DFT results

Formula, Symmetry, Case, Method, Remark, ⁷⁵As isotropic hyperfine coupling constant a_iso [MHz], ⁷⁵As anisotropic HFCC (A∥ − A_iso)/2 [MHz]
zinc-blende GaAs, F-43m, "B on Ga's site next to a vacancy of Ga, charge 0, spin 3/2, about Cs symmetry, nucleus: As with 1 B at 2.13 Å and 2 Ga at 2.49 to 2.50 Å, with the most spin", DD-PBE0 on HSE06 geometries, the ground state is unsure; the isotropic part lacks core polarization, 62.6, 53.9